Simulation summary

* monoclinic K2 Na1 S3 Sb1 Se1 (P2$_{1}$): r²SCAN+rVV10 rigidity modulus 10 GPa, elastic modulus 27 GPa